formula & space group & system & method & remark & result \\
\hline
MoIr2Al & P4/mmm & on the lattice of MoNi2Al & AM05 & - & density of states within about 0.2 eV of the Fermi energy 0.320 states/eV per atom; Fermi velocity averaged over the Fermi surface 6.640 10⁵ m/s \\
trigonal Mg2 Sb2 Yb1 & No. 164 & - & LDA (VWN) & - & density of states within about 0.2 eV of the Fermi energy 1.948 states/eV per atom \\
NiCu3Ga2 & P-3m1 & - & rev-vdW-DF2 & doubtful: it includes the strain energy of another functional's geometry & formation enthalpy 0.1 eV atom⁻¹ \\
trigonal S2 Te1 Zn3 & No. 156 & -1.5% biaxial strain in (0001), no Poisson relaxation & DFT (PBEsol) & - & E(ε) − E(0) 6.204 meV per atom; direction-averaged in-plane stress σ_ip (positive for tension) -2.513 GPa \\
tetragonal Cu1 Fe2 Pt1 & No. 123 & - & rev-vdW-DF2 & doubtful: it includes the strain energy of another functional's geometry & alloy formation enthalpy from the Pm-3m parent compounds Fe3Pt and Cu3Pt 5.831 meV per atom \\
trigonal Al2 In4 N5 P1 & No. 156 & - & PET-MAD-S 1.6 (machine-learned potential) & - & formation enthalpy -0.4 eV atom⁻¹ \\
rhombohedral Au1 Cu2 Pd1 & No. 160 & - & PET-OMat-S (machine-learned potential) & without LO-TO splitting & highest-frequency Γ mode without LO–TO splitting 240 cm⁻¹ \\
VPtSi & P63/mmc & - & HSE06 hybrid DFT & - & volume per atom 14 Å³ per atom \\
AgScPbO4 & I-4 & - & DFT-LDA & doubtful: it includes the strain energy of another functional's geometry & formation enthalpy -1.5 eV atom⁻¹ \\
tetragonal Cu4 Ru1 & No. 139 & - & HSE06 hybrid DFT & - & density of states within about 0.2 eV of the Fermi energy 0.427 states/eV per atom \\
rhombohedral As1 Br1 Se1 & No. 160 & - & SOGGA & doubtful: it includes the strain energy of another functional's geometry & formation enthalpy -0.3 eV atom⁻¹ \\
tetragonal Cl4 Cs2 Sr1 & No. 139 & in the unit cell of Cs2CaCl4 & DFT (PBEsol) & - & lowest Γ-point phonon frequency excluding acoustic modes (imaginary reported as negative) 18.13 cm⁻¹; mean electronic dielectric constant ε_∞ 2.690; n_avg (long-wavelength limit, mean over directions) 1.640; refractive index difference n_e − n_o 0.012 \\
monoclinic ordered SrSb0.5As2.5 & No. 8 & - & r²SCAN+D3(BJ) & doubtful & hole effective mass m_h* harmonically averaged over directions 0.435 m_0 \\
trigonal S3 Sc2 Y1 & No. 164 & - & DFT (PBEsol) & - & (ρλ)_ab 10.00 10⁻¹⁶ Ω m²; (ρλ)_c 9.387 10⁻¹⁶ Ω m²; Poisson's ratio (Voigt–Reuss–Hill average) 0.277; longitudinal wave speed c_L in a polycrystal 6.587 km s⁻¹; aggregate shear-wave velocity V_S 3.656 km s⁻¹; elastic Debye temperature θ_D 461.5 K \\
LiSbO2 & C2/c & - & DD-r²SCANH & - & computed band gap 4.3 eV \\
trigonal Br6 Pb1 Rb1 Tl1 & No. 149 & under biaxial strain of +1.5% in the (11-20) plane & GW (G0W0@r²SCAN) & - & computed band gap 3.4 eV \\